[HSE06-D3(BJ)//r²SCAN+rVV10 with a CCSD(T) cluster correction] (111) surface of silicon with one H atop every top-layer Si atom, etch step (*Si)3SiH + H(g) → (*Si)2SiH2 + *Si• (H• breaking the Si-Si back bond), 1.15 nm² surface cell (remark: not checked against measurements): reaction energy referenced to the separated reactants = -0.71 eV
[DD-RSH-CAM] cubic strontium titanate in Pm-3m, Sr-site Li (Li_Sr) (remark: this method missed its lab check): most positive stable charge state = 1 e, lowest stable net charge = -1 e
[LAK ΔSCF on r²SCAN geometries] amorphous InGaZnO4 of low density (5.53 g/cm³), O atom (neighbours Ga at 1.88 Å (which has 4 O), Zn at 2.00 Å (4 O), In at 2.15 Å (6 O); 3.93 Å from the defect) at an O vacancy holding two H (charge 0; as two H on metals; the missing O was bonded to 1 Ga and 2 Zn; nearest metals Zn at 1.7 Å, Ga at 2.2 Å, Zn at 2.6 Å, Zn at 3.3 Å and Ga at 3.7 Å) (remark: not checked against measurements; a learned potential made the glass; includes a lasting rearrangement of the glass): ΔBE(O 1s) relative to the O mean in the defect-free film = -0.48 eV
[PBE0-D3(BJ)/SMD//B3LYP-D4] In-N bond breaking by H2O in the water-solvated In(OH)F(H2O)-NHIn(OH)2(H2O) cluster model of InN, +3 explicit H2O, pure H2O, hydrolysis (remark: this method missed its lab check; the metal has fewer neighbors than in many solids, so may react far more easily than its film; the metal may hold too few waters; ωB97M-V's barriers on metals are below measured ones; forms with a further bridge, which can be much lower, were left out): overall free-energy barrier ΔG‡ (25 °C, largest climb from the reactants or any earlier minimum) = 63.3 kJ mol⁻¹, lg(k/s⁻¹) per bond from Eyring theory in pure H2O at 25 °C = 1.7
[r²SCAN-D4//ωB97X-D3(BJ)] gas-phase dissociative electron attachment e⁻ + Nb(NtBu)F2 → Nb(NtBu)F + F⁻ (remark: not checked against measurements): thermochemical threshold E_th(0 K) = 3.16 eV
[LDA] TiO2/HfO2 superlattice (rutile phase, (110) stacking), 1/1 cation monolayers per period, unstressed, Pm symmetry, axes as in the undistorted rutile cell, a ≤ b (remark: the same calculation in PBEsol on the r2SCAN+rVV10 structure missed its lab check): a-axis high-frequency permittivity ε_∞ = 5.49, ion-clamped dielectric constant along b = 5.49, electronic (ion-clamped) permittivity along c = 6.38
[r2SCAN] added fluorine atom in amorphous Ta2N, in one cell, at the highest saddle of the easiest endless path, with nearby atoms Ta 2.08, Ta 2.10, Ta 2.12, N 2.38, Ta 2.54 Å away, without zero-point energy (remark: not checked against measurements; for H in metallic glasses such barriers are mostly above the measured ones; a learned potential made the glass): per-atom permeation barrier relative to gaseous F2 = -1.20 eV
[r²SCAN on r²SCAN+rVV10 geometries] bare β-Si3N4(0001), C atom (in C3H8Si; bonded to 3 H and Si; one of 2 alike) of reacted SiMe3Cl (split into C3H8Si (on N and Si), H (on N) and Cl (on Si)), coverage 0.67 per nm² (remark: the surface is metastable, as it has a lower form; other products may be lower): ground-state partial charge on C from Bader analysis = -0.70 e, Q_Bader of C (final state, incl. core-hole charge) = -1.40 e, change in adsorbate Bader electron population from the ground state to the core-hole state (overestimates electron transfer) = 0.17, spread of initial-state C 1s binding-energy shifts over like sites (maximum minus minimum) = 0.10 eV
[r2SCAN] zincblende SiGe in F-43m, O–vacancy defect pair (O_i–V_Ge), 0 charge state in the ordered alloy (remark: such values missed their lab check; one k-point can split like atoms by about 0.3 eV): initial-state chemical shift of the Ge 2p binding energy with respect to the defect-free host, averaged over 4 atoms located 3.6 Å from the center of the defect = -0.15 eV, Ge 2p BE(defective) − BE(pristine), initial state only, 2-atom mean for the lower-valued of 2 kinds of site at 3.7 Å from the defect centre = 0.21 eV, average initial-state Ge 2p core-level shift (CLS, binding-energy scale) from pristine bulk for 2 atoms in the shell 3.7 Å from the defect center, higher in value of the shell's 2 environments = 0.28 eV, ΔE_B(Ge 2p) w.r.t. perfect bulk (initial-state approx., 1 atom, 4.4 Å from defect center) = -0.10 eV
[PBE0-D3(BJ)//ωB97X-D3(BJ)] gas-phase dissociative electron attachment e⁻ + ZrF4(SMe2) → ZrF4⁻ + Me2S (remark: not checked against measurements): thermochemical threshold E_th(0 K) = 0.16 eV
[RPBE on r²SCAN geometries] ruthenium in place of an tungsten atom in amorphous Ru46W28N26, average over sites (remark: not checked against measurements; a learned potential made the glass; some hops end in hardly any well; only 2 sites gave a value; sites were chosen for an easy hop of the host's atom): ΔE‡ for the hop into a neighboring W vacancy = 1.23 eV, Q − Q_self for the vacancy hop, with W as the self-diffusing atom (barrier difference less binding) = -0.02 eV
[r²SCAN+rVV10] Hf0.5Zr0.5O2 (Pca2₁) doped with Ce at 25% of the cation sublattice, zero stress, single Hf12Zr12Ce8O64 SQS, homogeneous polarization switching via the tetragonal phase: mean anion displacement relative to the cations = 0.454 Å, Z* of an anion averaged over its travel = -1.94 e
[DD-r²SCAN] MgO (magnesium oxide), Mg-site Ag (Ag_Mg), lowest formation energy configuration for each q (remark: the supercell may bias an open shell's anisotropy; not checked against measurements): biaxial strain coefficient of the defect formation energy ((001) plane, tensile positive), lowest value over all orientations, charge state 0 = -161 meV/%, (dE_f/dε_∥)_max over orientations, (001) biaxial strain, tension positive, q = 0 = -35 meV/%, strain sensitivity of the defect formation energy under [110] uniaxial tensile stress, signed minimum over orientations (q = 0) = -75 meV/%, strain derivative of the defect formation energy for uniaxial stress along [110] (tensile strain positive), charge state 0, maximum over defect orientations = -17 meV/%
[PBEsol ΔSCF on r²SCAN+rVV10 geometries] hydroxylated (1-102)-oriented α-Al2O3 slab with 4.1 singly coordinated and 4.1 bridging OH groups per nm², Si atom (in C3H9Si; bonded to 3 C, and to O of the surface) of the adsorbed product of the step O-H* + SiMe3(NMe2) → O-SiMe3* + HNMe2, at a coverage of 0.82/nm² (remark: not checked against measurements; the product may have lower forms): Si 2p3/2 binding energy shift with respect to Si bound to one N and 3 C in gaseous (dimethylamino)trimethylsilane = -0.79 eV
[r²SCAN on r²SCAN+rVV10 geometries] (0001) face of ruthenium with 25% of its hcp hollows filled by oxygen in a 2×2 superstructure, surface Ru atom (bonded to H and 9 Ru, and to C of the adsorbate; 1.2 Å below the adsorbate-free surface's top heavy atom) beside reacted AlMe3 (split into C2H6Al (on O and Ru) and CH3 (on Ru)), at a coverage of 0.99/nm² (remark: other products may be lower): ground-state partial charge on Ru from Bader analysis = 0.08 e, Q_Bader of Ru (final state, incl. core-hole charge) = -0.21 e
[transition-state theory on optB88-vdW//r²SCAN+rVV10] bare Pt(111) surface, reaction Hf(NMe2)4 → C8H23HfN4* + H* (by C-H scission; Hf(NMe2)4 = tetrakis(dimethylamido)hafnium) at a full inhibitor layer of trimethoxy(propyl)silane (bound by Si(nPr)(OMe)3 → SiC6H15O3* + ½ H2; 1.8 per nm²), 1.67 nm² periodic slab, gas held at 10 Pa (remark: not checked against measurements; with estimated vibrations): Arrhenius activation energy referenced to the adsorbed state at 250 °C = 0.67 eV, log10 k_fwd (k_fwd in s⁻¹, adsorbed reactant) at 250 °C = 6.6, lg(k_rev/s⁻¹), T = 250 °C = 2.1, log10 of the reaction probability at 250 °C = -6.0
[RPBE//rev-vdW-DF2] HCOO on the (111) surface of rhodium precovered with 11.9 fluorine atoms per nm², surface cell area 1.01 nm² (remark: the same calculation in rev-vdW-DF2 missed its lab check on clean surfaces): formation energy relative to H2O(g), CH4(g) and H2(g) = 3.73 eV, adsorption energy relative to that on the clean surface (positive = destabilized) = 1.73 eV
[HSE06] O vacancy with added Cl near the interface of orthorhombic Hf0.5Zr0.5O2(100) on amorphous SiO2, in orthorhombic Hf0.5Zr0.5O2, 0.3 Å from interface 1 (remark: one site in one model): total spin magnetic moment (q = +3) = 0.00 Bohr magnetons, closest-neighbor bond length of the Cl atom, to O, charge state +3 = 1.666 Å, IAO-based partial atomic charge on Cl at total charge +3 = 0.39 e
[HSE06] polar orthorhombic (Pca21) Hf0.5Zr0.5O2 with Ge on 6.25% of the cation sites and uncompensated vacancies on 3.12% of the O sites, stress-free, one quasi-random Hf15Zr15Ge2O62 cell, single domain, axis 1 the long one and 3 along the polarization as counted from fluorite (remark: not checked against measurements): C44 = 85 GPa, C55 = 73 GPa, C66 = 102 GPa
[r²SCAN+rVV10] free-standing (011) slab of polar orthorhombic (Pca21) Hf0.5Zr0.5O2 with 8 cation layers, polar axis c, Hf and Zr in alternate planes, with 2 × (F⁻ added on the positive face and O replaced by F on the negative face) per 37 Å² cell, faces named by its polarization as cut (remark: not checked against measurements; the film left that phase as it relaxed, and what it became depends on the search): expansion (+) or contraction (−) of the 7–8 cation layer spacing relative to bulk (numbering starts at the face the polarization points toward) = -14.5 %
[r2SCAN] monoclinic β-Ga2O3 (C2/m) with 4.17% of the Ga atoms replaced by Tl (1.6×10²¹ cm⁻³), periodic array of neutral dopants, site beside 6 O, at the undoped r2SCAN lattice, site symmetry m (remark: not checked against measurements): average bond length around Tl = 2.206 Å, min. NN distance of Tl = 2.122 Å, longest Tl nearest-neighbor bond length = 2.292 Å, displacement of the Tl atom from its ideal lattice site = 0.15 Å, average first-nearest-neighbor (1NN) distance at the host site prior to substitution = 1.998 Å, direction-averaged linear strain of the lattice at zero stress = 0.634 %
[ωB97M-V without VV10//ωB97X-D3(BJ)] gaseous SnH3(OMe), name: trihydrido(methoxo)tin: electric dipole moment = 1.46 D
[rev-vdW-DF2] pristine W(110), ordered monolayer of the phosphonic acid C12H11O3P (R-PO(OH)2 → RPO3H* + ½ H2, R = biphenyl-4-yl), 3.54 molecules/nm², 1 per cell (remark: this kind of calculation missed its lab check; such tilts were far too large): chain tilt angle from the surface normal = 40 °
[DD-r²SCAN] monoclinic hafnium oxide, N–Ti defect pair (N_i–Ti_Hf), lowest formation energy configuration for each q (remark: the supercell may bias an open shell's anisotropy; not checked against measurements): lowest of the three principal elastic dipole components, charge +2, Fermi level pinned to the VBM (positive = lattice dilation) = -4.4 eV, middle principal elastic dipole moment at charge +2, Fermi level at VBM (sign convention: positive expands the crystal) = -1.1 eV, P_1 in the +2 charge state for E_F = E_v (elastic dipole principal values ordered P_1 ≥ P_2 ≥ P_3, positive for dilatation of the crystal) = 2.5 eV
[PBE0-D3(BJ)] gas-phase reaction [Zn(Me-amd)2]2 → 2 Zn(Me-amd)2, Me-amd: N,N'-dimethylacetamidinato (remark: not checked against measurements): Δ_dissH(298 K) = 132.4 kJ mol⁻¹, entropy of reaction at 298 K and 1 bar = 244 J/(mol K)
[r²SCAN-D4//ωB97X-D3(BJ)] gas-phase electron-impact dissociative ionization e + AsBr2 → AsBr⁺ + Br + 2e (remark: not checked against measurements): thermochemical threshold E_th(0 K) = 11.53 eV
[r²SCAN + harmonic transition-state theory] Pd (palladium) in Fm-3m, interstitial C diffusion, CH4 and H2 partial pressures of 1 bar each, dilute-solution approximation, compound formation neglected (remark: this method missed its lab check on diffusivities; run without spin, though r2SCAN would give the crystal moments; beyond the dilute limit, so only a formal value): base-10 logarithm of the permeability in atoms per meter per second at 800 °C = 16.1
[r²SCAN+rVV10//rev-vdW-DF2] dissociation of adsorbed AlCl3F into adsorbed AlCl2F and an adsorbed Cl atom on Al-terminated γ-TiAl(110) (remark: the same calculation in rev-vdW-DF2 missed its lab check; the slab's lower magnetic state isn't used): reaction barrier measured from the adsorbed reactant = 0.02 eV
[DLPNO-CCSD(T)/CBS//B3LYP-D4 plus ωB97M-V/SMD solvation] the aqueous cleavage of the Si-O bond of Si(OH)3-OSiH3 (a cluster model of SiO2) by F⁻, 4 further explicit waters, etchant at 1 mol/L, associative path (remark: this method missed its lab check; the change with temperature is unreliable): lg(k/s⁻¹) per bond from Eyring theory at 80 °C and c(etchant) = 1 mol/L = 2.3
[HSE06-D3(BJ)//r²SCAN+rVV10 with a CCSD(T) cluster correction] α-quartz SiO2(0001) slab at a geminal hydroxyl coverage of 9.7 OH/nm², etch step (*O)2SiF2 + H2O(g) + H2O(g) → (*O)SiF2(OH) + *OH + H2O(g) (H2O breaking the Si-O back bond, with a second H2O as the proton's relay), 1.44 nm² surface cell (remark: not checked against measurements; a better way to the gas may need less): E_des of the gaseous product = 0.56 eV
[r2SCAN] amorphous InGaZnO_x (In/Ga/Zn molar ratio 4/1/1), O atom (bonded to 2 In and 2 Zn; 3.49 Å from the defect) at an O vacancy holding one H (charge +1; as H on metal; the missing O was bonded to 4 In; nearest metals In at 2.0 Å, In at 2.1 Å, In at 2.2 Å, In at 2.8 Å and In at 3.7 Å) (remark: such values missed their lab check; a learned potential made the glass): nuclear quadrupole coupling constant C_Q of ¹⁷O = -3.11 MHz, quadrupolar asymmetry = 0.03
[r²SCAN-D4//ωB97X-D3(BJ)] the gas-phase dissociative electron attachment e⁻ + ReO(OMe) → Re(OMe)⁻ + O (remark: not checked against measurements): thermochemical threshold E_th(0 K) = 6.56 eV